At the r²SCAN level, TaW3Mo8 (space group Immm) shows a ħω_p of 7.04 eV, a Fermi velocity vF (rms) of 8.07 ×10⁵ m/s, a λ × ρ0 of 8.43 ×10⁻¹⁶ Ω m², a lowest Drude plasma frequency of 7.00 eV, a highest plasma frequency ωp in any direction of 7.07 eV and a product of bulk resistivity and mean free path (ρ0λ) along the optimal axis of 7.96 ×10⁻¹⁶ Ω m².
At the HSE06 level, Na2MnSb2S6 (space group C2/m) shows a computed band gap Eg of 0.00 eV.
According to HSE06, Na2CeUCl8 (space group P2/m) has a max. abs. magnetic moment per U atom (within atomic spheres) of 2.69 Bohr magnetons and a max. abs. magnetic moment per Ce atom (within atomic spheres) of 0.98 Bohr magnetons.
At the HSE06 level, Rb2Pt(OH)6 (space group R-3) shows a computed Eg^dir of 4.26 eV, a computed band gap including spin-orbit coupling of 4.22 eV and a computed minimum direct band gap with spin-orbit coupling of 4.22 eV.
According to r2SCAN+rVV10, Na3PaU2Se6 (space group C2/m) has a cell volume per atom of 25.9 Å3/atom.
At the r²SCAN level, ordered CaIn0.5Ga0.5 (space group P4/mmm) shows a mean Bader effective charge QB of Ca of 1.30 e, a mean Bader effective charge QB of In of -1.22 e and a mean Bader effective charge QB of Ga of -1.38 e.
At the r²SCAN level, RbPb (space group I41/acd) shows a valence-band hole effective mass within the ab plane of 0.59 m_e and a hole eff. mass (c direction) of 0.49 m_e.
According to r2SCAN+rVV10, Zr2TeS3 (space group C2/m) has a cell volume per atom of 25.5 Å3/atom.
At the r²SCAN level, ordered Sc3As0.5P1.5 (space group P21/m) shows a ΔEf of -1.32 eV/atom.
At the r²SCAN level, CuAg2 (space group P4/nmm) shows a ΔEf of 0.05 eV/atom.
At the r2SCAN+rVV10 level, C11H14BCoF4 (space group Cc) shows an average Bader volume per Co atom of 9.5 Å3, an average Bader volume per B atom of 1.0 Å3, an average Bader volume per C atom of 10.4 Å3, an average Bader volume per H atom of 5.8 Å3 and an average Bader volume per F atom of 15.4 Å3.
At the GW (G0W0 from r2SCAN) level, BeZnSn2As4 (space group I-4) shows a computed band gap Eg of 1.22 eV.
According to r²SCAN, AgCmS2 (space group P21/c) has a ΔEf of -1.46 eV/atom.
At the r²SCAN level, ZrAs2 (space group P4/nmm) shows an unscreened intraband plasma energy of 5.26 eV, a smallest principal Drude plasma energy ħω_p of 2.46 eV, a position of the lowest plasmon resonance of 18.69 eV, a solar absorptivity of the opaque material of 45 %, a luminous transmittance T_lum for a 10 nm thin film of 20 % and an energy width ΔE of the hyperbolic window of 0.25 eV.
According to r2SCAN+rVV10, CsSBr2 (space group C2) has a cell volume per atom of 41.9 Å3/atom.
At the r²SCAN level, La2Mg3Ag4 (space group Cmce) shows an imaginary part of the interband dielectric function at 0.5 eV of 97, an imaginary part of the interband dielectric function at 0.75 eV of 70, an imaginary part of the interband dielectric function at 1 eV of 42, an imaginary part of the interband dielectric function at 1.25 eV of 33, an imaginary part of the interband dielectric function at 1.5 eV of 27 and an imaginary part of the interband dielectric function at 2 eV of 14.